C15 NbCo₂ / r2SCANh / Nb spin magnetic moment m_s 0.24 μB / Co spin magnetic moment m_s 1.76 μB
hexagonal Co3 Nb1 (space group P6₃mc) / HSEsol / Nb spin magnetic moment m_s 0.50 μB / Co spin magnetic moment m_s 2.24 μB